Simulation summary

## Ta2NbIn2S6 (C2), P substituting for S, 1 in 18
PET-OMAD-S (machine-learned potential) results
substitution energy E_sub: 1.44 eV